Simulation summary

When a S–P defect pair (SC–PSi) in 4H-silicon carbide (minimum-energy configuration at every charge state) is calculated with DD-r²SCAN (remark: not checked against measurements), the lowest principal value of the defect elastic dipole, q = +1, Fermi energy at the valence-band maximum (expansion positive) is 8.3 eV, the middle of the three eigenvalues of the elastic dipole P, charge state q = +1, Fermi level pinned at the VBM, P > 0 for expansion is 12.8 eV and the largest elastic dipole eigenvalue at charge +1, Fermi energy at the valence-band maximum (positive if the lattice expands) is 21.7 eV.
We ran DD-r²SCAN on a Zr–F defect pair (ZrAl–FO) in sapphire (aluminum oxide) (minimum-energy configuration at every charge state) (remark: the supercell may bias an open shell's anisotropy; not checked against measurements) and found that its lowest principal value of the defect elastic dipole, q = -1, Fermi energy at the valence-band maximum (expansion positive) is 15.1 eV, its middle of the three eigenvalues of the elastic dipole P, charge state q = -1, Fermi level pinned at the VBM, P > 0 for expansion is 28.0 eV and its largest elastic dipole eigenvalue at charge -1, Fermi energy at the valence-band maximum (positive if the lattice expands) is 39.6 eV.